Calculated properties

B on Si's site next to C on N's site in beta-Si3N4 (P63/m) (charge +1, spin 1/2, on the N site with 3 Si at a mean 1.73 Å, about C1 symmetry, nucleus: Si with 4 N at 1.70 to 1.91 Å, 2.71 Å from the atom with the most spin) was studied in HSE06 hybrid DFT (remark: the isotropic part lacks core polarization), where its ²⁹Si HFC A_xx (principal value of smallest magnitude) equals -18.0 MHz, its median-magnitude eigenvalue of A(²⁹Si) equals -18.4 MHz and its largest-magnitude principal value of the ²⁹Si hyperfine tensor equals -24.5 MHz.
Within ωB97M(2)//PBE0-D3(BJ), the gas-phase reaction SnBr3 → SnBr2 + Br is found to have a bond dissociation enthalpy (BDE) at 298 K of 137.0 kJ mol⁻¹.
A Zn atom (bonded to 5 O; to 4 O without the defect; 2.45 Å from the defect) at interstitial H (charge +1; as a hydroxyl; nearest metals Zn at 2.5 Å, Ga at 2.5 Å, In at 2.6 Å, Ga at 2.7 Å and In at 2.8 Å) in In-Ga-Zn oxide (amorphous, 2:1:1 metal atomic ratio) was studied in r2SCAN meta-GGA (remark: such values missed their lab check; a learned potential made the glass), where its zinc-67 quadrupolar coupling C_Q equals -32.8 MHz and its quadrupole asymmetry parameter η equals 0.52.
Within r2SCAN+rVV10, OH on the fully Si–H terminated Si(110) surface (molecular adsorption, coverage 0.80 nm⁻²) (remark: a bond of the surface opens) is found to have a net charge of the adsorbed species by Bader partitioning of -0.85 e, a vacuum-level change caused by the adsorbate of -0.03 eV and an absolute Hirshfeld spin moment of the adsorbate of 0.04 Bohr magnetons.
Within rev-vdW-DF2, Ti(HCl)(NH2) adsorbed on N/Ti-terminated TiN(100) (remark: some starts fell apart, so it may be short-lived) is found to have a largest N-H bond length inside the adsorbate of 1.03 Å.
Within transition-state theory on r2SCAN+rVV10, (benzene)(1,3-cyclohexadiene)ruthenium adsorbed on clean Ru(0001) (1.01 nm² supercell) (remark: crowded by its periodic images; the adsorbed molecule has a nearly broken bond) is found to have an activation energy for molecular desorption from the Arrhenius equation at 250 °C of 4.10 eV, a log10 of the desorption prefactor of the molecularly adsorbed species in s⁻¹ at 250 °C of 19.8, a decadic logarithm of the molecular desorption rate constant in s⁻¹ at 150 °C of -29.0, a decadic logarithm of the molecular desorption rate constant in s⁻¹ at 250 °C of -19.7, a decadic logarithm of the molecular desorption rate constant in s⁻¹ at 350 °C of -13.3 and a decadic logarithm of the molecular desorption rate constant in s⁻¹ at 450 °C of -8.8.
A Ga atom (neighbours O at 1.86, 1.89 and 1.92 Å; H at 1.54 Å; nearest metal Ga at 2.75 Å; 1.54 Å from the defect) at an O vacancy holding one H (charge -1; as H on metal; the missing O was bonded to 3 In and 1 Ga; nearest metals Ga at 1.9 Å, In at 2.6 Å, In at 2.7 Å, In at 3.1 Å and Ga at 3.2 Å) in InGaZnO4 in a low-density amorphous state at 5.53 g/cm³ was studied in r2SCAN ΔSCF (remark: not checked against measurements; a learned potential made the glass; metals trap two of the electrons, and in HSE06 such forms are almost never as stable as charge +1; includes a lasting rearrangement of the glass; without the cell's charged background, about 0.2 eV higher per unit of positive charge), where its E_B(Ga 2p) − ⟨E_B(Ga 2p, defect-free film)⟩ equals 0.33 eV.
A B atom (bonded to 3 Cl, and to O of the surface) of intact adsorbed BCl3 on a-Al2O3 functionalized with OH at 7.2 groups/nm² (adsorbate coverage of 0.90 per nm²) was studied in PBEsol ΔSCF on r2SCAN+rVV10 geometries (remark: not checked against measurements; one small patch, and a learned potential made the glass; the surface is metastable, as it has a lower form; a bond of the surface opens), where its B 1s chemical shift referenced to the boron atom bonded to 3 Cl in the free BCl3 molecule equals -1.92 eV.
Within RPBE ΔSCF on r2SCAN+rVV10 geometries, a Cl atom (bonded to 3 Ir of the surface) of reacted WCl6 (split into Cl5W (on Ir) and Cl (on Ir)) on clean Ir(111) (adsorbate coverage of 0.98 per nm²) (remark: not checked against measurements; other products may be lower) is found to have a ΔBE(Cl 2p3/2) vs. Cl bonded to W in WCl6(g) (adsorbate-free surface work function Φ added) of -1.50 eV.
The etch step (*O)3SiF + HBr(g) → (*O)2SiBrF + *OH (HBr breaking the Si-O back bond) on SiO2 (amorphous, OH surface density 4.1/nm²) (site: Si, initial bonds: F 1.56 Å, O 1.61 Å, O 1.62 Å, O 1.63 Å, bond broken: 1.63 Å, cell area: 1.45 nm²) was studied in transition-state theory on HSE06-D3(BJ)//r2SCAN+rVV10 (remark: r2SCAN+rVV10 missed its lab check on barriers; one patch of a glass that a learned potential made; one site of one small amorphous model; the surface is metastable, as it has a lower form), where its log10(r/s⁻¹) for barrier crossing per vacant site from the gas at 1 Torr and 250 °C equals -5.7, its log10(r/s⁻¹) for barrier crossing per vacant site from the gas at 1 Torr and 600 °C equals -2.4, its base-10 logarithm of the first-order rate constant in s⁻¹ for reaction of the adsorbed reactant at 25 °C equals -11.8, its base-10 logarithm of the first-order rate constant in s⁻¹ for reaction of the adsorbed reactant at 250 °C equals -1.8 and its base-10 logarithm of the first-order rate constant in s⁻¹ for reaction of the adsorbed reactant at 600 °C equals 3.5.
the dissociation of gas-phase ZnO⁺ into Zn⁺ and O was studied in ωB97M-V//ωB97X-D3(BJ) (remark: not checked against measurements), where its energy of dissociation at 0 K equals 1.68 eV.
Within vdW-DF2, CH4 on θ-TaN(0001) carrying a complete NH overlayer in the lattice sites of the next N layer (molecular adsorption, coverage 1.12 nm⁻²) (remark: not checked against measurements; an idealized termination) is found to have an energy of adsorption, negative when adsorption is favorable of -0.15 eV.
the Zr adatom on ZrSi(001) (CrB-type, Si/Zr-terminated) (without surface reconstruction) was studied in r2SCAN meta-GGA (remark: this method missed its lab check on pure metals' adatoms; its lowest form is Zr on Si's site plus Si adatom; uses lower magnetic states in which it wasn't relaxed; this ideal face wouldn't be stable in equilibrium), where its barrier height for migration along the [100] direction equals 2.46 eV, its diffusion activation energy parallel to [100], including the defect formation energy, for the stoichiometric crystal at 300 °C equals 4.11 eV, its migration barrier along [100] relative to the lowest metastable state on the path equals 1.85 eV, its migration barrier across [100] equals 2.46 eV, its activation energy for diffusion perpendicular to [100] (formation + migration), stoichiometric crystal at 300 °C equals 4.11 eV and its migration barrier across [100] relative to the lowest metastable state on the path equals 1.85 eV.
an adsorbed silver cluster of 3 atoms on graphene (unreacted on the surface) was studied in r2SCAN+rVV10 (remark: this method missed its lab check), where its energy of the heaped or upright form less the flat-lying form equals -0.22 eV.
Within transition-state theory on rev-vdW-DF2//r2SCAN+rVV10, MoO2Cl2 adsorbed on a full inhibitor layer of butyl(dimethylamino)dimethylsilane (bound by SiMe2(nBu)(NMe2) → SiC8H20N* + ½ H2; 2.0 per nm²), less one molecule per cell, on clean Mo(110) (1.54 nm² supercell) (remark: not checked against measurements; with estimated vibrations) is found to have an activation energy for molecular desorption from the Arrhenius equation at 400 °C of 4.46 eV, a decadic logarithm of the molecular desorption rate constant in s⁻¹ at 250 °C of -24.8, a decadic logarithm of the molecular desorption rate constant in s⁻¹ at 400 °C of -15.2 and a decadic logarithm of the molecular desorption rate constant in s⁻¹ at 550 °C of -9.1.
The mean line of the regular O atoms inside the amorphous GeO2 in a stack of nitrided GeO2 on Ge(001) was studied in PBEsol on HSE06 geometries (remark: one small model of the interface), where its SD of the initial-state O 1s CLS over atomic sites equals 0.16 eV.
the gas-phase reaction TeHBr⁻ → TeH + Br⁻ was studied in ωB97M-V//ωB97X-D3(BJ) (remark: not checked against measurements), where its energy of dissociation at 0 K equals 0.55 eV.
Within a collision-limit estimate on r2SCAN-D4//PBE0-D3(BJ), the gas-phase reaction GeEt3 → GeEt2 + Et (remark: not checked against measurements) is found to have an upper-limit estimate of log10(k_∞ / s⁻¹) at T = 200 °C of -1.0, an upper-limit estimate of log10(k_∞ / s⁻¹) at T = 300 °C of 2.7 and an upper-limit estimate of log10(k_∞ / s⁻¹) at T = 400 °C of 5.2.
Within RPA@PBEsol//r2SCAN+rVV10, SiH4 on θ = 0.5 ML O (threefold hollows, 2×1) on W(110) (molecular adsorption, coverage 0.88 nm⁻²) (remark: not checked against measurements; at best metastable, as a reacted form is lower in r2SCAN+rVV10) is found to have an energy of adsorption, negative when adsorption is favorable of -0.26 eV.
a Pca2_1 HfO2 (111) slab in vacuum (5 cation layers) (c as the polar axis, unpassivated) was studied in r2SCAN+rVV10 (remark: not checked against measurements), where its average bond length d_avg of O coordinated to 2 metal atoms at the surface with positive polarization charge equals 2.04 Å, its average net atomic charge (Bader) of oxygen with 2 cation neighbors at the polarization's positive face equals -1.31 e, its average bond length d_avg of O coordinated to 3 metal atoms at the surface with positive polarization charge equals 2.14 Å, its average net atomic charge (Bader) of oxygen with 3 cation neighbors at the polarization's positive face equals -1.34 e, its average bond length d_avg of O coordinated to 4 metal atoms at the surface with positive polarization charge equals 2.17 Å and its average net atomic charge (Bader) of oxygen with 4 cation neighbors at the polarization's positive face equals -1.34 e.
Tl substituting for Al at an intrinsic stacking fault (ISF) on (111) in aluminum antimonide (#216) (charge state 0) was studied in r2SCAN (VASP) (remark: not checked against measurements), where its segregation energy at the site closest to the fault plane (negative = bound) equals -0.020 eV.
An O atom (bonded to 3 In and 1 Zn; to 2 In and 1 Zn without the defect; 4.00 Å from the defect) at an O vacancy holding one H (charge -1; as H on metal; the missing O was bonded to 3 In and 1 Ga; nearest metals Ga at 1.7 Å, In at 2.4 Å, In at 2.6 Å, In at 2.9 Å and In at 3.4 Å) in In-Ga-Zn oxide (amorphous, 3:1:1 metal atomic ratio) was studied in LAK on r2SCAN geometries (remark: such values missed their lab check; a learned potential made the glass; it may ionize in a larger cell; metals trap two of the electrons, and in HSE06 such forms are almost never as stable as charge +1; includes a lasting rearrangement of the glass), where its C_Q(¹⁷O) equals 2.27 MHz.
an N vacancy with added F near the interface of Al2O3 on GaN(0001) (d = 1.5 Å into GaN, interface 1: Ga-polar GaN(0001)/Al2O3) was studied in HISS (remark: one site in one model; the defect moves or rebonds away from this site; includes a wider rearrangement of the stack; not checked against measurements), where its E_pass (vs. F2 molecules, E_F at GaN midgap, exothermic if negative) equals -3.33 eV and its passivation reaction energy (negative if exothermic) from HF, releasing 1/2 H2 (Fermi level at mid-gap of GaN) equals -0.29 eV.
a Si vacancy with added H near the interface of SiO2 on Si(001) (model 3) (3.4 Å into the Si from interface 1) was studied in HSE06 hybrid DFT (remark: one site in one model; shallow levels aren't counted; includes a wider rearrangement of the stack), where its most stable defect charge state with the Fermi energy at the top of the silicon valence band equals 1 e and its stable defect charge at the n-type limit of the Si gap (E_F = E_CBM) equals -1 e.
the gas-phase dissociative ionization e⁻ + Al(allyl)3 → Al(allyl)2⁺ + allyl + 2 e⁻ was studied in ωB97M-V//ωB97X-D3(BJ) (remark: not checked against measurements), where its thermodynamic threshold energy at 0 K equals 8.51 eV.
Within rev-vdW-DF2//r2SCAN+rVV10, the reaction SiH3CH3(g) → SiH2CH3* + H* (dissociative adsorption) at the two atoms of one dimer (bare Si and bare Si) on clean 2×1-reconstructed Si(001) surface with one Sn impurity just beneath the reaction site (2.36 nm² surface cell) (remark: not checked against measurements) is found to have a precursor-state adsorption energy before reaction (negative = bound) of -0.55 eV and a reaction energy from separated reactants to product of -2.09 eV.
Within CCSD(T)//ωB97X-D3(BJ), the unimolecular decomposition of YBr2(g) to YBr(g) and Br(g) (remark: not checked against measurements) is found to have a 0 K bond dissociation energy of 4.18 eV.
Within rev-vdW-DF2, Re_W defect in a free-standing 2H-WSe2 monolayer (remark: not checked against measurements) is found to have a neutral-state formation energy with hcp rhenium and body-centred cubic tungsten as the reference phases of 1.57 eV.
solid Mo(C5H12N2S)(CO)5 (C5H12N2S has SMILES CN(C)C(=S)N(C)C) (molecular crystal, space group P21/c, 4 formula units per primitive cell) was studied in rev-vdW-DF2 (remark: this method missed its lab check on differences between like compounds; this functional's sublimation energies depend on the pseudopotentials), where its static sublimation energy without vibrational contributions equals 130.6 kJ mol⁻¹, its ΔH_subl at T = 298 K equals 125.2 kJ mol⁻¹, its intermolecular cohesive energy (molecules fixed in their crystal conformation) equals 136.1 kJ mol⁻¹ and its intramolecular energy change on going from the crystal conformation to the relaxed gas-phase conformation equals -5.5 kJ mol⁻¹.
SiClI3 adsorbate on Mo3Si(110), Si-terminated was studied in rev-vdW-DF2 (remark: this method missed its lab check; some starts fell apart, so it may be short-lived), where its E_ad (negative = bound) equals -2.44 eV and its formation energy referenced to gas-phase HCl, SiH4, HI and H2 equals -5.19 eV.
Interstitial Ar in B-Ta2O5 (C2/c) (with the pure elements as reservoirs) was studied in r2SCAN with HSE06 band edges (remark: a lower state may be missing; not checked against measurements), where its defect formation enthalpy with the Fermi energy at midgap equals 4.93 eV and its favored charge state for the Fermi level at the gap center equals 0.00 e.
One H2O molecule in TiO2 with an amorphous structure (at the minimum-energy site of one simulation cell, centre 2.31 Å from the closest atom of the guest-free glass, closest contact H···O = 1.58 Å) was studied in rev-vdW-DF2 on r2SCAN+rVV10 geometries (remark: not checked against measurements; a learned potential made the glass; for the intact gas, which may also react with the glass), where its incorporation energy relative to the isolated gas species (negative if bound) equals -0.63 eV.